Crystal; System; Functional; Remark; Energetically favoured charge state with the Fermi level at the valence-band maximum of single-layer WSe2 [e]; Stable charge state with the Fermi level at the conduction band minimum of monolayer WSe2 [e]
Se vacancy with added N close to the interface between amorphous Al2O3 and the underlying monolayer WSe2; 1.6 Å into the monolayer WSe2 from interface 1; TASK; "one site in one model; shallow levels aren't counted; includes a wider rearrangement of the stack"; 0.00; -1